{"compound": "Ta₂HfW₃", "space_group": "Cmmm, #65", "method": "SOGGA11", "average DOS within approximately ±0.2 eV of the Fermi level [states/eV per atom]": 0.972}
{"compound": "CsLiI₂", "space_group": "P4/nmm, #129", "system": "-3% strain applied along the [001] axis", "method": "r2SCAN", "remark": "without LO-TO splitting", "ω_max(Γ) [cm⁻¹]": 339}
{"compound": "CrNi₂Ag", "space_group": "P4/mmm, #123", "method": "LDA", "remark": "doubtful: it includes the strain energy of another functional's geometry", "formation enthalpy [eV per atom]": 0.15}
{"compound": "TiTaAl", "space_group": "P6₃/mmc, #194", "method": "SCAN+rVV10", "formation enthalpy [eV per atom]": -0.33}